{"formula": "amorphous SiO2 film surface with an areal OH density of 4.1/nm²", "case": "reaction [C5H13O2Si]* + Ru(tmm)(CO)3 → [C5H13O2Si]Ru(tmm)(CO)2* + CO (Ru(tmm)(CO)3 = tricarbonyl(trimethylenemethane)ruthenium) at a full inhibitor layer of trimethoxy(propyl)silane (bound by Si(nPr)(OMe)3 + H* → SiC5H13O2* + CH4O; 2.8 per nm²), 1.45 nm² supercell, gas pressure 10 Pa", "xc": "transition-state theory on optB88-vdW//r²SCAN+rVV10", "remark": "not checked against measurements; an unconfirmed saddle; one patch of a glass that a learned potential made; the separated products may be too high; the slab has a lower form; with estimated vibrations", "log10 of the net rate per site in s⁻¹, ignoring competing reactions (150 °C)": -14.3, "log10 of the net rate per site in s⁻¹, ignoring competing reactions (250 °C)": -11.9, "log10 of the net rate per site in s⁻¹, ignoring competing reactions (350 °C)": -10.3}